Computed values

| Crystal | Space group | Functional | Net moment [μB/atom] |
|---|---|---|---|
| potassium orthovanadate | P213, #198 | r2SCAN | 0.0 |